Calculated properties

| Formula | Space group | Case | Functional | Remark | Result |
|---|---|---|---|---|---|
| MgZrOs₂C₄ | P4mm | +2% biaxial strain parallel to (110), zero out-of-plane strain | GGA-PBE | - | average DOS within approximately ±0.2 eV of the Fermi level 0.543 states/eV per atom; direction-averaged in-plane stress σip (positive for tension) 7.960 GPa |
| TaPbSe₂ | P6̄m2 | - | GGA-PBEsol | - | average DOS within approximately ±0.2 eV of the Fermi level 0.443 states/eV per atom; average band velocity magnitude at EF 4.936 10⁵ m/s |
| TaVS₅ | I4mm | - | rev-vdW-DF2 | - | average DOS within approximately ±0.2 eV of the Fermi level 0.586 states/eV per atom |
| gallium arsenide | P6₃/mmc | - | PBE+D3(BJ) | - | average DOS within approximately ±0.2 eV of the Fermi level 0.418 states/eV per atom; average band velocity magnitude at EF 8.903 10⁵ m/s; E − EWZ 274.0 meV atom⁻¹ |
| Fe₅Co₂Ni₃ | P2/m | - | DFT-LDA | - | average DOS within approximately ±0.2 eV of the Fermi level 0.883 states/eV per atom; spin polarisation in the vicinity of the Fermi level -52.21 %; maximum atom-resolved spin moment 2.622 μB |
| α-diplatinum silicide | - | +1% biaxial strain parallel to (001) | GGA-PBEsol | - | average DOS within approximately ±0.2 eV of the Fermi level 0.291 states/eV per atom; average band velocity magnitude at EF 9.003 10⁵ m/s; E_strained − E_unstrained 2.771 meV atom⁻¹; direction-averaged in-plane stress σip (positive for tension) 2.776 GPa |
| LiZr₂S₄ | C2/m | -3.6% biaxial strain parallel to (100) | GGA-PBE | - | average DOS within approximately ±0.2 eV of the Fermi level 0.281 states/eV per atom; E_strained − E_unstrained 28.05 meV atom⁻¹; direction-averaged in-plane stress σip (positive for tension) -6.420 GPa |
| CoZnSi₂As₂ | R3m | - | GGA-PBEsol | - | average DOS within approximately ±0.2 eV of the Fermi level 0.464 states/eV per atom |
| titanium monosilicide | Cmmm | under uniaxial strain of +2% in the [100] direction, other dimensions fixed | GGA-PBE | - | average DOS within approximately ±0.2 eV of the Fermi level 0.573 states/eV per atom; E_strained − E_unstrained 3.453 meV atom⁻¹; longitudinal stress in uniaxial tension (+) or compression (−) 3.825 GPa |
| Cu3Au-type Pt₃In | - | - | LAK | - | average DOS within approximately ±0.2 eV of the Fermi level 0.761 states/eV per atom; average band velocity magnitude at EF 4.023 10⁵ m/s |
| molybdenum mononitride | P6₃/mmc | -3% biaxial strain parallel to (0001) | AM05 | - | average DOS within approximately ±0.2 eV of the Fermi level 0.394 states/eV per atom |
| Si2CGe | P-4m2 | - | GGA-PBEsol | - | average DOS within approximately ±0.2 eV of the Fermi level 0.204 states/eV per atom |
| Sn₂PbSi₅ | Cmm2 | - | GGA-PBE | - | average DOS within approximately ±0.2 eV of the Fermi level 0.076 states/eV per atom |
| NaSb | F4̄3m | - | PBE+D3 | - | average DOS within approximately ±0.2 eV of the Fermi level 1.818 states/eV per atom; average band velocity magnitude at EF 3.261 10⁵ m/s |
| IrRh₂Al | P4/mmm | - | GGA-PBE | doubtful | average DOS within approximately ±0.2 eV of the Fermi level 0.947 states/eV per atom |
| SrPd₂Ge₂ | I4/mmm | - | PW91 | - | average DOS within approximately ±0.2 eV of the Fermi level 0.555 states/eV per atom |